Simulation summary

DFT-r2SCAN run on Rh3La2As (R-3m, no. 166) finished: spectral width of the hyperbolic regime = 0.00 eV, average interband ε₂ between 800 and 2500 nm = 35
DFT-r2SCAN run on In3AuRh2Mg3 (P-62m, no. 189) finished: Rh 4d PDOS at EF (states/eV/Rh atom) = 0.69, Au 5d PDOS at EF (states/eV/Au atom) = 0.048, In 5s PDOS at EF (states/eV/In atom) = 0.076, In 5p PDOS at EF (states/eV/In atom) = 0.49
DFT-r2SCAN run on CoBa3N2F (P4/mmm, no. 123) finished: EFG Vzz (Co) = -8.78 ×10²¹ V/m², η of the EFG at Co = 0.00, absolute value of the nuclear quadrupole coupling constant of cobalt = 89.2 MHz, highest Co NQR frequency = 19.1 MHz, EFG Vzz (N) = -2.06 ×10²¹ V/m², η of the EFG at N = 0.00
DFT-r2SCAN run on Ti4Ir3Cu (Fmmm) finished: maximum ρλ over the transport axes = 19.0 ×10⁻¹⁶ Ω m²
DFT-r2SCAN run on MnMg2GdH8 (P-3m1, no. 164) finished: conduction-band effective mass parallel to the ab plane = 0.49 m₀, effective electron mass in the c direction = 1.1 m₀
DFT-r2SCAN run on ScMgZrIr (F-43m) finished: electronic density of states at the Fermi level N(EF) = 0.18 per eV per atom
r2SCAN+rVV10 run on Ce2ScI6 (C2/m) finished: net magnetization = 0.56 μ_B/atom
r2SCAN+rVV10 run on C11H15BF2 (P-1) finished: elastic stiffness constant C11 = 20.0 GPa, elastic stiffness constant C12 = 7.7 GPa, elastic stiffness constant C13 = 13.0 GPa, elastic stiffness constant C22 = 23.4 GPa, elastic stiffness constant C23 = 7.1 GPa, elastic stiffness constant C33 = 18.5 GPa
r2SCAN+rVV10 run on ZnDyCsSe3 (Cmcm, no. 63) finished: electron DOS effective mass = 0.87 m₀, effective conduction band density of states (300 K) = 2e+19 cm^-3, energy separation between the two lowest conduction bands = 0.25 eV, hole effective mass mp* = 0.66 m₀, hole density-of-states effective mass = 1.2 m₀, VB effective density of states at 300 K = 3.1e+19 cm^-3
DFT-r2SCAN run on CaLiGe (Pnma, no. 62) finished: elastic stiffness constant C44 = 39.9 GPa, elastic stiffness constant C55 = 20.5 GPa, elastic stiffness constant C66 = 23.1 GPa
DFT-r2SCAN run on Hf2MnGa6 (C2/m) finished: number of 5d electrons per hafnium atom in filled states = 3.1, occupied Hf 5d band centre relative to EF = -2.39 eV, number of 3d electrons per manganese atom in filled states = 5.8, occupied Mn 3d band centre relative to EF = -2.51 eV, number of 4s electrons per gallium atom in filled states = 1.0, occupied Ga 4s band centre relative to EF = -6.86 eV
DFT-r2SCAN run on AgPtCaSr (Amm2, no. 38) finished: formation energy from the elements = -0.61 eV atom⁻¹
DFT-r2SCAN run on SnAg2YSe4 (P2/m, no. 10) finished: ε″ (interband, 0.5 eV) = 0.06, ε″ (interband, 0.75 eV) = 1.4, ε″ (interband, 1 eV) = 2.4, ε″ (interband, 1.25 eV) = 2.6, ε″ (interband, 1.5 eV) = 3.9, ε″ (interband, 2 eV) = 7.0
DFT-r2SCAN run on FeMn2V3 (P4/mmm, no. 123) finished: saturation magnetization = 0.17 T, DOS spin polarization at EF = 20 %
DFT-r2SCAN run on Ti4CrTc5 (P4/mmm) finished: reflectance (λ = 450 nm) = 57 %, reflectance (λ = 550 nm) = 54 %, reflectance (λ = 633 nm) = 57 %, reflectance (λ = 650 nm) = 58 %
DFT-r2SCAN run on PtRh2La6N (R3, no. 146) finished: ⟨V_Bader⟩(La) = 27.3 Å3, ⟨V_Bader⟩(Rh) = 33.0 Å3, ⟨V_Bader⟩(Pt) = 34.5 Å3, ⟨V_Bader⟩(N) = 17.1 Å3